Q: What does RPBE//rev-vdW-DF2 give for Al(N(CH3)2)(CH3)2 adsorbed on Mo(110) (remark: the same calculation in rev-vdW-DF2 missed its lab check on binding energies; some starts fell apart, so it may be short-lived)?
A: The harmonic free energy of adsorption at 10 Pa (200 °C) is 0.59 eV, the harmonic free energy of adsorption at 10 Pa (300 °C) is 0.90 eV and the harmonic free energy of adsorption at 10 Pa (400 °C) is 1.20 eV.

Task: estimate the DFT-r2SCAN result for an O atom (bonded to 2 In and 2 Zn; 3.43 Å from the defect) at interstitial H (charge +1; as a hydroxyl; nearest metals Zn at 2.6 Å, In at 2.6 Å, In at 2.7 Å, Zn at 2.9 Å and Zn at 3.1 Å) in amorphous InGaZnO4 of low density (5.24 g/cm³) (remark: not checked against measurements; a learned potential made the glass; without the cell's charged background, about 0.2 eV higher per unit of positive charge; with the core hole its sign may differ).
Answer: initial-state O 1s binding-energy shift (relative to its element's mean in the defect-free film) 0.43 eV and initial-state O 1s binding-energy shift (relative to the same atom without the defect) 0.47 eV

Task: estimate the harmonic transition-state theory on optB88-vdW//rev-vdW-DF2 result for the reaction Cu(iPr-amd)* → Cu* + iPr-amd* on Al-terminated θ-CuAl2(001) precovered with 3.8 CH3 per nm² (1.83 nm² cell, iPr-amd: N,N'-diisopropylacetamidinate) (remark: the same calculation in rev-vdW-DF2 missed its lab check on clean surfaces' barriers; the surface itself rearranges; the layer rearranges into a lower form than its reference; the search may have missed a lower arrangement of the layer; may be too fast, as any rise to the separated fragments isn't counted).
Answer: log10 of the forward rate constant in s⁻¹ (200 °C) 4.3, log10 of the forward rate constant in s⁻¹ (300 °C) 5.7, log10 of the forward rate constant in s⁻¹ (400 °C) 6.6 and log10 of the reaction probability per collision from the gas (300 °C, if the layer doesn't block it) 0.0

Q: What does r2SCAN-D4//PBE0-D3(BJ) give for the gas-phase reaction Zr(NEt2)(OMe)3 → Zr(OMe)3 + NEt2 (remark: not checked against measurements)?
A: The bond dissociation enthalpy at 298 K is 327.9 kJ/mol.

Task: estimate the DFT-r2SCAN result for Ni on C's site in C (Fd-3m) (net spin 3 μB at charge -1 and 2 μB at charge -2) (remark: such values missed their lab check).
Answer: emission width at 0 K (hole capture at charge -2) 0.23 eV

Q: What does RPBE//r2SCAN+rVV10 give for the reaction SiH2* → SiH* + H* (decomposition of an adsorbed fragment; the group's H moves to a surface Si atom that is bonded to its site) bridging neighbouring atoms of two dimers in one row (Si and Si) on otherwise clean Si(001)-2×1, with one P atom in the nearest like top site that isn't bonded to the site (2.36 nm² cell) (remark: r2SCAN+rVV10 missed its lab check on barriers)?
A: The activation barrier is 0.91 eV.

Task: estimate the harmonic transition-state theory on r2SCAN+rVV10//rev-vdW-DF2 result for COOH* dissociation to CO2* + H* on the TiN(100) surface exposing both N and Ti (remark: the same calculation in rev-vdW-DF2 missed its lab check on barriers).
Answer: log10 of the forward rate constant in s⁻¹ (200 °C) 1.9, log10 of the forward rate constant in s⁻¹ (300 °C) 3.6, log10 of the forward rate constant in s⁻¹ (400 °C) 4.9 and log10 of the backward rate constant in s⁻¹ (300 °C, per site at unit coverages) 1.9

Q: What does TASK give for an O vacancy with 2 La substituting for 2 neighboring Hf near the a-HfO2/a-InGaZn4O7 interface (0.2 Å from interface 1 on the amorphous HfO2 side) (remark: one site in one model; shallow levels aren't counted)?
A: The stable charge with the Fermi level at the VBM of amorphous InGaZn4O7 is 2 e and the stable charge with the Fermi level at the CBM of amorphous InGaZn4O7 is 0.00 e.

Task: estimate the PBEsol + Kubo-Greenwood result for a random distribution of calcium vacancies in Al2Ca (#227) (concentration 18% on the calcium sublattice, 5.9 per 100 sites overall, frozen ions, orientationally averaged) (remark: not checked against measurements).
Answer: residual resistivity 20.8 μΩ cm and residual resistivity per defect concentration 3.5 μΩ cm per % of sites

Task: estimate the r2SCAN-D4//ωB97X-D3(BJ) result for the gas-phase dissociative electron attachment e⁻ + Si(OMe)2(OiPr) → Si(OMe)(OiPr)⁻ + OCH3 (remark: not checked against measurements).
Answer: thermochemical threshold energy at 0 K 2.91 eV

Q: What does ωB97X-D3(BJ) give for the transition state for the gas-phase reaction of Al(CH3)3 with Si(OH)(OSiH3)3 to give Al(OSi(OSiH3)3)(CH3)2 and CH4 (singlet path; second reactant: a molecular model of a lone silanol; surface modeled: silica)?
A: The magnitude of the imaginary frequency is 1089 cm-1, the Al-H distance (additional bond between the two reactants) is 1.82 Å, the Al-H Mayer bond order (additional bond between the two reactants) is 0.14 and the total Hirshfeld charge on the first reactant's atoms is -0.02 e.

Q: What does DFT-r2SCAN give for Al0.67Sc0.33N:Ge with compensating cation vacancies, layered hexagonal with the layers fixed flat, cation-site fractions 12.5% Ge and 4.17% vacant (fully relaxed, single Al24Sc16Ge6N48 SQS) (remark: not checked against measurements)?
A: The lattice constant a is 3.443 Å and the lattice constant c is 4.321 Å.

Task: estimate the DFT-HSE06 result for an O vacancy with added SH near the interface of amorphous Al2O3 on amorphous InGaZnO4 (0.2 Å into the amorphous InGaZnO4 from interface 1) (remark: one site in one model; the passivant doesn't stay bonded at the defect).
Answer: net spin moment (charge state +4) 1 μB and largest Hirshfeld spin of one atom, on S (charge state +4) 0.48 μB

Task: estimate the CCSD(T)//ωB97X-D3(BJ) result for the gas-phase dissociation YCl3(OH2) → YCl3 + H2O (remark: not checked against measurements).
Answer: bond dissociation energy at 0 K 1.20 eV

Q: What does ωB97M-V//r2SCAN+rVV10 give for a neutral C atom on Si's site in Si(001)-(2×1)-H surface with the in-plane lattice strained +1.5% from its unstrained value (2.44 nm² simulation cell) (remark: r2SCAN+rVV10 missed its lab check)?
A: The segregation energy from the ninth atomic layer to the top atomic layer (negative if favourable) is -0.95 eV, the segregation energy from the ninth atomic layer to the second atomic layer (negative if favourable) is -0.44 eV, the segregation energy from the ninth atomic layer to the third atomic layer (between the dimer rows) (negative if favourable) is 0.54 eV, the segregation energy from the ninth atomic layer to the fourth atomic layer (between the dimer rows) (negative if favourable) is 0.32 eV, the segregation energy from the ninth atomic layer to the fourth atomic layer (under a dimer row) (negative if favourable) is -0.48 eV and the segregation energy from the ninth atomic layer to the sixth atomic layer (negative if favourable) is -0.03 eV.

Q: What does rev-vdW-DF2 give for the band of the symmetric C-H stretch of CH3 bonded to N (mixed with the C-H stretch of CH2 bonded to C and N; the higher in wavenumber of 2 such; one mode per cell) at the reacting site after the step Ge-H* + Hf(NEtMe)4 → Ge-Hf(NEtMe)3* + HNEtMe on H–Ge(100)(2×1) with one Ge–H bond per dimer atom (slab model with a cell area of 1.3 nm²) (remark: the product may have lower forms)?
A: The harmonic wavenumber is 2874 cm-1.

Task: estimate the HSE06 on r2SCAN geometries result for a Ga atom (bonded to 5 O; 3.47 Å from the defect) at an O vacancy (charge 0; the missing O was bonded to 1 In and 2 Ga; nearest metals Ga at 1.6 Å, Ga at 1.7 Å, In at 2.0 Å, Ga at 3.0 Å and Ga at 3.3 Å) in amorphous InGaZnO_x (In/Ga/Zn molar ratio 1/4/1) (remark: such values missed their lab check; a learned potential made the glass).
Answer: quadrupole coupling C_Q of ⁷¹Ga -9.2 MHz

Q: What does optB88-vdW//rev-vdW-DF2 give for tmeda adsorbed on Si-terminated NiSi2(111) (tmeda: tetramethylethylenediamine) (remark: the same calculation in rev-vdW-DF2 missed its lab check)?
A: The adsorption energy (negative if bound) is -1.59 eV and the formation energy (against CH4(g), NH3(g) and H2(g)) is 4.12 eV.

Q: What does PBEsol ΔSCF on r2SCAN+rVV10 geometries give for a C atom (in C6H14NSi; bonded to H, N and 2 C; one of 2 alike) of reacted SiH3(NiPr2) (split into C6H14NSi (on Ir and O), 2 × H (on Ir) and OH (with O from the slab, with no bond to the surface)) on 0.25 ML O(fcc)/Ir(111)-(2×2) (θ = 0.98 nm⁻²) (remark: not checked against measurements; other products may be lower)?
A: The core-level C 1s binding-energy shift (relative to C bonded to H, N and 2 C in gaseous SiH3(NiPr2), after adding the adsorbate-free surface's work function) is -1.02 eV.

Q: What does HISS give for an Si2=N• dangling bond near the Si3N4/polar GaN interfaces (2.4 Å into the amorphous Si3N4 from interface 2, the N face, (000-1), of GaN against Si3N4, total charge +1, reaction: N-H + H on an anion → bare N + H2) (remark: one path at one site in one model; not checked against measurements)?
A: The energy of the initial state relative to the neutral dangling bond alone, H2 in the gas and a hole at the valence edge of GaN is -4.03 eV and the energy of the transition state relative to the neutral dangling bond alone, H2 in the gas and a hole at the valence edge of GaN is -0.62 eV.

Q: What does r2SCAN+rVV10 give for one Al atom on free-standing monolayer 1H-WS2 with one W vacancy (remark: not checked against measurements; the atom falls into the opening, which then holds it; leaving the opening costs more)?
A: The barrier to pass through the sheet from where it lands is 0.00 eV.

Task: estimate the DFT-r2SCAN result for Si on N's site next to a vacancy of N in beta-Si3N4 (P63/m) (charge 0, on the N site with 3 Si at 1.73 Å and the N site with 3 Si at 1.73 to 1.74 Å) (remark: leaves out electrons in basins with no nucleus).
Answer: Bader charge of Si (one atom 1.0 Å from the defect's centre) 1.11 e, Bader charge of Si (one atom 1.5 Å from the defect's centre) 2.10 e, Bader charge of Si (one atom 2.0 Å from the defect's centre) 2.38 e, Bader charge of N (mean over 2 atoms 2.7 Å from the defect's centre) -2.30 e, Bader charge of Si (one atom 2.8 Å from the defect's centre) 2.19 e and Bader charge of N (mean over 2 atoms 2.9 Å from the defect's centre) -2.31 e

Q: What does r2SCAN + Landauer transport give for O at the Σ7 (0001) twist grain boundary in hcp Ru (interstitial, 2.26 solute atoms per nm²) (remark: this method missed its lab check on pure metals' clean boundaries; the solute changed the boundary's structure; may not be converged)?
A: The specific resistance added to the clean boundary's is -0.028 fΩ m², the specific resistance is 0.599 fΩ m², the mean electron reflection probability is 50.2 % and the Landauer conductance per area is 0.8390 ×10¹⁵ S/m².

Task: estimate the rev-vdW-DF2 result for Ag substituting for one Al atom in the top layer of Al/Sc-terminated Al3Sc(111) (remark: this method missed its lab check on pure metals).
Answer: substitution energy (Ag taken from solid Ag, Al returned to solid Al) 0.45 eV and segregation energy (from the like site 4.9 Å deep, negative if this site is favored) 0.16 eV

Task: estimate the one-shot HSE06 on r2SCAN+rVV10 orbitals and geometries result for an unsupported 5-cation-layer (111) slab cleaved from ferroelectric o-Hf0.5Zr0.5O2 (Pca21) (polar axis c, Hf and Zr in alternate planes, with 1 × (O replaced by N on the positive face and H⁺ added on the negative face) per 45 Å² cell) (remark: this method missed its lab check; sensitive to the arrangement of H; the k-mesh can miss a band edge).
Answer: ionisation energy (from the bulk band edge, polarization's positive face) 7.88 eV and ionisation energy (from the bulk band edge, polarization's negative face) 7.16 eV

Task: estimate the r2SCAN-D4//ωB97X-D3(BJ) result for the gas-phase dissociative ionization e⁻ + RhCp(CO)(py) → RhCp(py)⁺ (rearranged) + CO + 2 e⁻ (py: pyridine) (remark: not checked against measurements).
Answer: thermochemical threshold energy at 0 K 8.01 eV

Task: estimate the PBEsol + dilute-defect thermodynamics with r2SCAN vibrations result for the Cu_i defect in CuAl (#12) (non-split, open-site interstitial, lowest E_f of those found, lattice angle β of 125°) (remark: not checked against measurements).
Answer: log10 of the equilibrium concentration per lattice site at 400 °C (stoichiometric crystal) -3.9, log10 of the equilibrium concentration per lattice site at 400 °C (0.2 at.% excess Al) -4.5 and log10 of the equilibrium concentration per lattice site at 400 °C (0.2 at.% excess Cu) -3.4

Q: What does DD-RSH-CAM give for Ag on Ga's site in zinc-blende GaAs (F-43m) (remark: a further charge may be stable)?
A: The highest stable charge is 0.00 e and the lowest stable charge is -2 e.

Q: What does r2SCAN-D4//ωB97X-D3(BJ) give for the electron-attachment-induced cleavage of vapor-phase NbO2F into neutral NbO2 and the atomic fluorine anion (remark: not checked against measurements)?
A: The thermochemical threshold energy at 0 K is 2.79 eV.

Task: estimate the DFT-PBEsol result for the N interstitial at the coincidence-lattice interface between C54 TiSi2(001) and Ti-terminated TiN(111) (area per solute 1.38 nm², commensurate at 7:19 surface cells, twist angle of 4.2°, in-plane strains of -3.1% and -3.6% in TiN, lattice axes labelled a < b < c) (remark: not checked against measurements; an idealized interface, with no sites tried inside the TiN; the host has moments that may be an artifact; the interface was relaxed in a higher electronic state).
Answer: segregation energy from an interstitial site in bulk TiSi2 (negative if bound) (most stable site) -2.41 eV

Task: estimate the harmonic transition-state theory on r2SCAN+rVV10//rev-vdW-DF2 result for C2H5* → CH3* + CH2* on Al/Co-terminated CoAl(110) (remark: the same calculation in rev-vdW-DF2 missed its lab check on barriers; the slab's lower magnetic state isn't used).
Answer: log10 of the forward rate constant in s⁻¹ (200 °C) 0.4, log10 of the forward rate constant in s⁻¹ (300 °C) 2.6, log10 of the forward rate constant in s⁻¹ (400 °C) 4.1 and log10 of the backward rate constant in s⁻¹ (300 °C, per site at unit coverages) -0.5

Task: estimate the DFT-r2SCAN result for a Ga atom (bonded to 4 O; 3.76 Å from the defect) at interstitial H (charge -1; as H on metal; nearest metals Zn at 1.6 Å, In at 1.8 Å, In at 3.2 Å, In at 3.4 Å and Ga at 3.5 Å) in amorphous InGaZnO_x (In/Ga/Zn molar ratio 2/1/1) (remark: such values missed their lab check; a learned potential made the glass; usually not the lowest form at this charge; includes a lasting rearrangement of the glass).
Answer: quadrupole coupling C_Q of ⁷¹Ga -7.9 MHz and field-gradient asymmetry η 0.22